With PBEsol+DMFT, we obtain for MgV2O5 (Cmcm) (+2.4% uniaxial strain along [001], other dimensions held) a largest local d moment surviving at long times in the paramagnet of 1.022 μB and a largest instantaneous d-electron local moment of 1.593 μB.
With PBEsol+DMFT, we obtain for MnPd2Pt9 (P4/mmm) (on the lattice of MnCo2Pt9) a largest local d moment surviving at long times in the paramagnet of 3.974 μB and a largest instantaneous d-electron local moment of 4.079 μB.